a-InGaZnO4 cooled at a rate of 3 × 10¹² K/s, In atom (bonded to 5 O; 3.50 Å from the defect) at an O vacancy holding one H (charge +1; as H on metal; the missing O was bonded to 1 In, 1 Ga and 2 Zn; nearest metals Ga at 1.9 Å, Zn at 2.1 Å, Zn at 2.5 Å, In at 2.6 Å and Ga at 3.5 Å) | r2SCAN meta-GGA (remark: not checked against measurements; a learned potential made the glass; without the cell's charged background, about 0.2 eV higher per unit of positive charge; with the core hole its sign may differ) | initial-state In 1s binding-energy shift (relative to its element's mean in the defect-free film): -0.04 eV | initial-state In 1s binding-energy shift (relative to the same atom without the defect): 0.10 eV